Computed values

| Formula | Symmetry | Functional | E_form [eV per atom] |
|---|---|---|---|
| Tl2Hg3Se4 | C2/c | GGA-PBEsol | -0.24 |
| CsTa3O6(SeO3)2 | P-3m1, no. 164 | PBE0 | -2.21 |